Calculated properties

MoIr3 (P63/mmc)
functional: HSE
average DOS within approximately ±0.4 eV of the Fermi level: 0.505 states/eV per atom

Ca4Ag4Te4I3Cl (Cm)
functional: rev-vdW-DF2
electron effective mass m*: 0.26 m_e

intermetallic Au3Cu2 (I4/mmm), Pt-for-Cu substitution, substituted fraction x = 1/10
functional: r²SCAN
substitution energy: 0.09 eV

intermetallic TaMn2Ga (Fm-3m)
functional: SCAN+rVV10
average DOS within approximately ±0.4 eV of the Fermi level: 0.576 states/eV per atom
spin polarization ratio near the Fermi energy: -5.47 %
largest single-site spin moment (m_max): 3.174 μ_B

intermetallic Sr2Ni4Mg5Zn (Cmmm)
functional: AM05
calculated energy band gap: 0.00 eV

Sc3Cu2Al7 (C2/m), Si substituting for Al (6-fold site), 1 in 21
functional: LDA
remark: doubtful: it includes the strain energy of another functional's geometry
substitution energy: 0.02 eV

(10-10)-oriented intermetallic Sc4Pd2AuGa surface (R-3m), thickness t = 5.4 Å
functional: r²SCAN
calculated energy band gap: 0.00 eV

(100)-oriented ordered Hf0.5Zr0.5Ga surface (I-4m2), thickness t = 9.6 Å
functional: HSE
work function: 3.94 eV

Co3PtNi3 (P63/m), (0001) surface, 8.2 Å film
functional: HSEsol
average DOS within approximately ±0.2 eV of the Fermi level: 0.266 states/eV per atom
spin polarization ratio near the Fermi energy: -7.29 %
largest single-site spin moment (m_max): 2.313 μ_B

zirconium titanium telluride ZrTi2Te6 (P-31m), In-for-Ti substitution, substituted fraction x = 1/6
functional: HSE
remark: doubtful: it includes the strain energy of another functional's geometry
substitution energy: 2.32 eV

Au2SnBi2 (P21/m), (010) surface, 8.6 Å film
functional: GGA-PBEsol
specific surface energy: 0.46 J m-2

silver selenide Ag5Se4 (I4/m)
functional: HSE
calculated energy band gap: 0.00 eV

Ge3C (R-3m), (11-20) surface, 5.4 Å film
functional: r²SCAN
work function: 4.48 eV

MgZn2WN4 (I-42m), (100) surface, 4.7 Å film
functional: r²SCAN
specific surface energy: 2.26 J m-2

Pb3Mg2S3Se2 (Cm), neutral Pb-site vacancy (site 1 of 3), 30-site supercell, all Δμ = 0 relative to the elemental phases
functional: HSE
remark: doubtful: it includes the strain energy of another functional's geometry
formation enthalpy: 2.60 eV

SnAg2GeBr6 (R3), S-for-Br substitution (site 1 of 2), substituted fraction x = 1/18
functional: r²SCAN
substitution energy: 1.38 eV

intermetallic MnFe4Pt3Ni4 (Pmmm), neutral Fe-site vacancy (site 1 of 3), 48-site supercell, all Δμ = 0 relative to the elemental phases
functional: GGA-PBEsol
formation enthalpy: 1.50 eV

zirconium niobium carbide ZrNb2C2 (Immm), (100) surface, thickness t = 4.8 Å
functional: BEEF-vdW
remark: doubtful: it includes the strain energy of another functional's geometry
specific surface energy: 3.11 J m-2

ZrNbCN (Pmm2), neutral Nb vacancy (next to 4 C and 2 N), 32-atom cell
functional: r²SCAN
mean radial displacement of the defect's first coordination shell (positive outward): 0.048 Å
greatest distance moved by any host atom: 0.101 Å

yttrium gold copper silicide Y2AuCuSi2 (P-6m2)
functional: r²SCAN
average DOS within approximately ±0.2 eV of the Fermi level: 0.412 states/eV per atom

intermetallic MgZrPd (P31m), neutral interstitial B, 27-site supercell, all Δμ = 0 relative to the elemental phases
functional: HSE
remark: doubtful: it includes the strain energy of another functional's geometry
formation enthalpy: -0.13 eV

(001)-oriented intermetallic Mg6Pt5Ag surface (P2/m), thickness t = 20.5 Å
functional: r²SCAN
average DOS within approximately ±0.2 eV of the Fermi level: 0.264 states/eV per atom

Ba2SrIn (P4/mmm), Sn substituting for In, 10% Sn
functional: rev-vdW-DF2
average DOS within approximately ±0.4 eV of the Fermi level: 1.145 states/eV per atom

scandium gallium telluride Sc5Ga2Te (Fmmm)
functional: TM
average DOS within approximately ±0.4 eV of the Fermi level: 1.185 states/eV per atom